{"formula": "CsKCl2F2", "sg": "I4mm", "case": "neutral Cs vacancy, 30-atom cell", "xc": "GGA-PBEsol", "M_tot per cell [Bohr magnetons]": 1, "largest on-site spin moment [Bohr magnetons]": 0.071}
{"formula": "Ba2CN2Br2", "sg": "C2/m", "case": "Te substituting for Br, 1 in 8", "xc": "PBEsol+D3", "M_tot per cell [Bohr magnetons]": 1, "largest on-site spin moment [Bohr magnetons]": 0.670}
{"formula": "In4Al2P3As3", "sg": "P3m1", "case": "Al-site Fe (FeAl) (site 1 of 2), 1 out of 8", "xc": "r2SCAN+rVV10", "M_tot per cell [Bohr magnetons]": 5, "largest on-site spin moment [Bohr magnetons]": 3.680}
{"formula": "AlSeO4F", "sg": "P-1", "case": "neutral F monovacancy (VF), 28-atom supercell", "xc": "optPBE-vdW", "M_tot per cell [Bohr magnetons]": 1}
{"formula": "CaV2O5", "sg": "P21/m", "case": "vanadium-site Ag (Ag_{V}), 1 out of 8", "xc": "GGA-PBEsol", "M_tot per cell [Bohr magnetons]": 2, "largest on-site spin moment [Bohr magnetons]": 0.647}
{"formula": "MnCr2S4", "sg": "P-1", "case": "neutral S vacancy (4-fold site), 28-atom cell", "xc": "GGA-PBEsol", "M_tot per cell [Bohr magnetons]": 0.000, "largest on-site spin moment [Bohr magnetons]": 3.708}
{"formula": "Ba2LaTaO6", "sg": "C2/m", "case": "Ta-site Mn (MnTa), 1 out of 4", "xc": "GGA-PBEsol", "M_tot per cell [Bohr magnetons]": 2, "largest on-site spin moment [Bohr magnetons]": 1.816}
{"formula": "SrCu2B2O6", "sg": "I4/mcm", "case": "neutral F interstitial, 44-atom cell", "xc": "r²SCAN", "remark": "not the ground state; doubtful: the moment doesn't fit the electron count, so bands are partly filled on this k-mesh", "M_tot per cell [Bohr magnetons]": 7.488, "largest on-site spin moment [Bohr magnetons]": 0.799}
{"formula": "Mg3S2Se", "sg": "Immm", "case": "S-site As (AsS), 1 out of 18", "xc": "LDA", "M_tot per cell [Bohr magnetons]": 1, "largest on-site spin moment [Bohr magnetons]": 0.453}
{"formula": "CsClF6", "sg": "R-3m", "case": "S substituting for Cl, 1 in 4", "xc": "r²SCAN", "M_tot per cell [Bohr magnetons]": 1, "largest on-site spin moment [Bohr magnetons]": 0.149}
{"formula": "Ba3NiO4", "sg": "R-3c", "case": "Ni-site Se (SeNi), 1 out of 4", "xc": "r²SCAN", "M_tot per cell [Bohr magnetons]": 6, "largest on-site spin moment [Bohr magnetons]": 1.405}
{"formula": "Ba2CN2BrI", "sg": "Cm", "case": "neutral Ba monovacancy (VBa) (site 2 of 2), 28-atom supercell", "xc": "GGA-PBEsol", "M_tot per cell [Bohr magnetons]": 0.001, "largest on-site spin moment [Bohr magnetons]": 0.127}
{"formula": "La6UO12", "sg": "R-3", "case": "neutral H interstitial, 38-atom cell", "xc": "GGA-PBEsol", "M_tot per cell [Bohr magnetons]": 1, "largest on-site spin moment [Bohr magnetons]": 0.463}
{"formula": "In2AlAs3", "sg": "Pm", "case": "Fe substituting for Al (site 1 of 2), 1 in 4", "xc": "LDA", "remark": "doubtful: the moment doesn't fit the electron count, so bands are partly filled on this k-mesh", "M_tot per cell [Bohr magnetons]": 3.91, "largest on-site spin moment [Bohr magnetons]": 3.039}
{"formula": "In2GeSiO7", "sg": "Cm", "case": "Ti substituting for In, 1 in 6", "xc": "r2SCAN+rVV10", "M_tot per cell [Bohr magnetons]": 0.926, "largest on-site spin moment [Bohr magnetons]": 0.641}
{"formula": "K2AlH5", "sg": "P4/mmm", "case": "Al-site Pb (PbAl), 1 out of 4", "xc": "GGA-PBEsol", "remark": "doubtful: the moment doesn't fit the electron count, so bands are partly filled on this k-mesh", "M_tot per cell [Bohr magnetons]": 0.556, "largest on-site spin moment [Bohr magnetons]": 0.060}
{"formula": "GaAl6PAs6", "sg": "R3m", "case": "neutral interstitial P (P_{i}), 42-atom supercell", "xc": "MS1", "M_tot per cell [Bohr magnetons]": 0.983, "largest on-site spin moment [Bohr magnetons]": 0.272}
{"formula": "Pu4SeS3", "sg": "Pm-3m", "case": "neutral Se monovacancy (VSe), 32-atom supercell", "xc": "HSE", "M_tot per cell [Bohr magnetons]": 96.7, "largest on-site spin moment [Bohr magnetons]": 5.215}
{"formula": "TlMnAlF6", "sg": "P312", "case": "F-site Cl (ClF), 1 out of 18", "xc": "LDA", "M_tot per cell [Bohr magnetons]": 15, "largest on-site spin moment [Bohr magnetons]": 4.862}
{"formula": "In2GaAlO6", "sg": "P1", "case": "neutral In monovacancy (VIn) (4-fold site), 30-atom supercell", "xc": "r²SCAN", "M_tot per cell [Bohr magnetons]": 3.001, "largest on-site spin moment [Bohr magnetons]": 0.694}
{"formula": "U3Pd3Sb4", "sg": "I-43d", "case": "Si substituting for Sb, 6.25% Si", "xc": "TASK", "M_tot per cell [Bohr magnetons]": 24.99, "largest on-site spin moment [Bohr magnetons]": 2.255}
{"formula": "MgGeNb2O8", "sg": "Cm", "case": "Nb-site Ti (TiNb) (site 2 of 2), 1 out of 8", "xc": "r²SCAN", "remark": "doubtful: the run may have ended in a false, metastable or unconverged electronic or spin state", "M_tot per cell [Bohr magnetons]": 0.010}
{"formula": "Ag2ZnSnS4", "sg": "I-42m", "case": "Mg substituting for Sn, 1 in 4", "xc": "r2SCAN+rVV10", "remark": "doubtful: the moment doesn't fit the electron count, so bands are partly filled on this k-mesh", "M_tot per cell [Bohr magnetons]": 0.769, "largest on-site spin moment [Bohr magnetons]": 0.062}
{"formula": "In2SiO5", "sg": "P-1", "case": "In-site Mg (MgIn) (site 4 of 4), 1 out of 8", "xc": "HLE16", "M_tot per cell [Bohr magnetons]": 1.003, "largest on-site spin moment [Bohr magnetons]": 0.173}